{"compound": "TaNiAgAl", "space_group": "F-43m", "system": "Au substituting for Ni, 1 in 8", "method": "GGA-PBEsol", "average DOS within approximately ±0.4 eV of the Fermi level [states/eV per atom]": 0.547}
{"compound": "Pt5InGe", "space_group": "P4/mmm", "system": "Ag substituting for Pt (12-fold site), 1 in 20", "method": "GGA-PBEsol", "average DOS within approximately ±0.4 eV of the Fermi level [states/eV per atom]": 0.380}
{"compound": "BaCaZn₂Ga₂", "space_group": "P-3m1, No. 164", "system": "neutral missing Ba atom, calculated in a cell of 24 atoms", "method": "HSE", "average DOS within approximately ±0.4 eV of the Fermi level [states/eV per atom]": 0.391}
{"compound": "Cs2NaNbOF5", "space_group": "I4mm", "system": "Ta substituting for Nb, 1 in 4", "method": "r²SCAN", "average DOS within approximately ±0.4 eV of the Fermi level [states/eV per atom]": 0.279}
{"compound": "BaNiCu₂", "space_group": "R-3m, No. 166", "method": "LDA", "average DOS within approximately ±0.4 eV of the Fermi level [states/eV per atom]": 0.619}
{"compound": "ScCu₂Zn₁₀", "space_group": "P-1, No. 2", "system": "neutral C interstitial, calculated in a cell of 26 atoms", "method": "HISS", "average DOS within approximately ±0.4 eV of the Fermi level [states/eV per atom]": 0.232}
{"compound": "Sc5Pd2As", "space_group": "Fmmm", "system": "neutral Sc interstitial, 32-atom cell", "method": "r2SCAN+SOC", "average DOS within approximately ±0.4 eV of the Fermi level [states/eV per atom]": 0.858}
{"compound": "AgSn₅", "space_group": "Fmmm, No. 69", "system": "Cu dopant on an Ag site, substitution level 1/4", "method": "HSE", "average DOS within approximately ±0.4 eV of the Fermi level [states/eV per atom]": 0.392}
{"compound": "Heusler MnCo2Si", "space_group": "Fm-3m", "system": "W substituting for Mn, 1 in 8", "method": "optB86b-vdW", "average DOS within approximately ±0.4 eV of the Fermi level [states/eV per atom]": 0.546, "spin polarisation of the electronic states near the Fermi level [%]": 6.09, "total spin magnetic moment of the cell [μB]": 38.96, "highest spin magnetic moment among all atomic sites [μB]": 3.064}
{"compound": "Os₂O₂Br₃Cl", "space_group": "C2, No. 5", "method": "TM", "remark": "doubtful", "average DOS within approximately ±0.4 eV of the Fermi level [states/eV per atom]": 0.266}
{"compound": "Sr₂LaCu₉", "space_group": "C2/m, No. 12", "system": "Li dopant on a Cu site (site 3 of 3), substitution level 1/27", "method": "HSE", "average DOS within approximately ±0.4 eV of the Fermi level [states/eV per atom]": 0.418}
{"compound": "Nb₈MnReMo₂", "space_group": "C2/m, No. 12", "method": "GGA-PBEsol", "average DOS within approximately ±0.4 eV of the Fermi level [states/eV per atom]": 0.664, "energy of mixing ΔE_mix (reference states: Nb₄ReMo and Nb₄MnMo, both in space group Cmmm) [meV/atom]": 2.658}
{"compound": "Ti₂AlC MAX phase", "space_group": "P6₃/mmc, No. 194", "method": "r2SCAN+SOC", "average DOS within approximately ±0.4 eV of the Fermi level [states/eV per atom]": 0.365}
{"compound": "Mg₄In₃Cd", "space_group": "P4/mmm, No. 123", "method": "GGA-PBEsol", "average DOS within approximately ±0.4 eV of the Fermi level [states/eV per atom]": 0.386}
{"compound": "Mo2CrPtN", "space_group": "P4/mmm", "method": "r²SCAN", "remark": "doubtful", "average DOS within approximately ±0.4 eV of the Fermi level [states/eV per atom]": 0.730, "spin polarisation of the electronic states near the Fermi level [%]": 0.04, "highest spin magnetic moment among all atomic sites [μB]": 2.156}
{"compound": "HfZr₃Co₄Ni₄Zn₄", "space_group": "P-43m, No. 215", "method": "r²SCAN", "average DOS within approximately ±0.4 eV of the Fermi level [states/eV per atom]": 0.696, "energy of mixing ΔE_mix (reference states: ZrCoNiZn and HfCoNiZn, both in space group F-43m) [meV/atom]": 0.288}
{"compound": "La3Sn4Bi", "space_group": "I4/mcm", "system": "Sb substituting for Bi, 1 in 4", "method": "GGA-PBEsol", "average DOS within approximately ±0.4 eV of the Fermi level [states/eV per atom]": 0.587}
{"compound": "Cs₂Mo₃As₃", "space_group": "P-6m2, No. 187", "system": "Ge dopant on an As site (site 2 of 2), substitution level 1/12", "method": "HSE12s", "average DOS within approximately ±0.4 eV of the Fermi level [states/eV per atom]": 0.354}
{"compound": "Au₅Ag₄In₆", "space_group": "Cm, No. 8", "system": "Pb dopant on an Ag site (site 3 of 4), substitution level 1/12", "method": "GGA-PBEsol", "average DOS within approximately ±0.4 eV of the Fermi level [states/eV per atom]": 0.353}
{"compound": "Ca₂ScPd₃As₄", "space_group": "P-4m2, No. 115", "system": "Lu dopant on a Sc site, substitution level 1/4", "method": "r²SCAN", "average DOS within approximately ±0.4 eV of the Fermi level [states/eV per atom]": 0.365}
{"compound": "SrMg₂Sn₂", "space_group": "P4/nmm, No. 129", "system": "neutral Sr self-interstitial, calculated in a cell of 30 atoms", "method": "SG4", "average DOS within approximately ±0.4 eV of the Fermi level [states/eV per atom]": 0.230}
{"compound": "Ti₄PdS₈", "space_group": "C2/m, No. 12", "system": "neutral Pd self-interstitial, calculated in a cell of 26 atoms", "method": "BEEF-vdW", "average DOS within approximately ±0.4 eV of the Fermi level [states/eV per atom]": 0.414}
{"compound": "Yb₅Sn₃", "space_group": "I4/mcm, No. 140", "method": "v2-sregTM", "average DOS within approximately ±0.4 eV of the Fermi level [states/eV per atom]": 0.610}
{"compound": "Y₃Ag₃Ga₈", "space_group": "C2/m, No. 12", "method": "AM05", "average DOS within approximately ±0.4 eV of the Fermi level [states/eV per atom]": 0.289}